Calculated properties

With HSE06, we obtain for a bromine dopant on a selenium site (BrSe) in ferroselite (iron diselenide) a transition level ε(0/+) measured from the VBM of 0.68 eV, a donor ionization energy (0/+) of 0.92 eV, an acceptor ionization energy (-/0) of 1.53 eV and a transition level ε(-/0) measured down from the CBM of 0.06 eV.
Calculations on interstitial O in tetragonal BaTiO3 in P4mm with r2SCAN with HSE06 band edges (remark: By its imaginary polar vibration the perfect crystal would distort at 0 K, and these numbers are for the undistorted form) yield a transition level ε(0/+) measured from the VBM of 0.83 eV, a donor ionization energy (0/+) of 2.48 eV, a transition level ε(2-/0) measured from the VBM of 2.50 eV and a transition level ε(2-/0) measured down from the CBM of 0.81 eV.
With r2SCAN with HSE06 band edges, we obtain for a strontium interstitial (Sr_i) in Sr2(NO3)(OH)3 in No. 189 (remark: further charges may be stable) a transition level ε(0/+) measured from the VBM of 2.99 eV and a donor ionization energy (0/+) of 1.75 eV.
With HSE06, we obtain for an arsenic interstitial (As_i) in LaZn3As3 in No. 62 (remark: further charges may be stable) a transition level ε(-/+) measured from the VBM of 0.36 eV and a transition level ε(-/+) measured down from the CBM of 0.08 eV.
Calculations on an antimony dopant on a germanium site (SbGe) in alpha-Ga4GeO8 with DD-RSH-CAM (remark: further charges may be stable) yield a transition level ε(-/+) measured from the VBM of 5.53 eV and a transition level ε(-/+) measured down from the CBM of 0.43 eV.
Calculations on a rhenium dopant on a titanium site (ReTi) in rutile titanium(IV) oxide with r2SCAN with HSE06 band edges yield a transition level ε(2+/3+) measured from the VBM of 1.93 eV, a transition level ε(2+/3+) measured down from the CBM of 1.45 eV, a transition level ε(+/2+) measured from the VBM of 2.26 eV, a transition level ε(+/2+) measured down from the CBM of 1.13 eV, a transition level ε(0/+) measured from the VBM of 2.31 eV and a donor ionization energy (0/+) of 1.07 eV.
Calculations on dysprosium on the copper site in CuNb3O8 in P21/c with HSE06 (remark: further charges may be stable; 4f levels left out) yield a transition level ε(+/2+) measured from the VBM of 1.31 eV and a transition level ε(+/2+) measured down from the CBM of 0.47 eV.
With r²SCAN, we obtain for Al on Si's site next to La on Hf's site in HfSiO4 in I41/amd (remark: Al_Si–La_Hf can rearrange into a lower defect) an acceptor ionization energy (-/0) of 0.13 eV.
With r2SCAN+rVV10 with HSE06 band edges, we obtain for a nitrogen interstitial (N_i) in thorium nitride bromide (ThNBr) in No. 129 a transition level ε(3+/5+) measured from the VBM of 0.22 eV and a transition level ε(3+/5+) measured down from the CBM of 3.41 eV.
Calculations on nitrogen on the zinc site (NZn) in Ba2ZnN2 in No. 139 with r2SCAN with HSE06 band edges (remark: further charges may be stable) yield a transition level ε(+/3+) measured from the VBM of 0.81 eV and a transition level ε(+/3+) measured down from the CBM of 0.46 eV.
With HSE06, we obtain for interstitial In in In3AlP4 in P-43m a transition level ε(2+/3+) measured from the VBM of 1.03 eV, a transition level ε(2+/3+) measured down from the CBM of 0.98 eV, a transition level ε(+/2+) measured from the VBM of 1.40 eV and a transition level ε(+/2+) measured down from the CBM of 0.60 eV.
With r2SCAN with HSE06 band edges, we obtain for a tungsten dopant on a niobium site (WNb) in tetragonal yttrium orthoniobate a transition level ε(0/+) measured from the VBM of 4.19 eV, a donor ionization energy (0/+) of 1.26 eV, an acceptor ionization energy (-/0) of 5.06 eV and a transition level ε(-/0) measured down from the CBM of 0.39 eV.